Simulation summary

## zinc-blende SiC, interstitial Si (Si_{i}), total magnetic moment 1 μB for q = +3 and 2 μB for q = +2
DD-r2SCAN results
remark: the spin is unsure; depends on the cell's size; from an extrapolated curve; such barriers missed their lab check, and real ones can be far lower
classical capture barrier from the configuration-coordinate curves (electron capture at charge +3): 0.58 eV